DFT results

Au2ZrAl (Fm-3m); r²SCAN+rVV10; incompressibility: 156 GPa
Sr2AgO2Cl (R-3m); r²SCAN+rVV10; incompressibility: 58 GPa
Ca15FeS16 (I4/mmm); DFT-r2SCAN; incompressibility: 62 GPa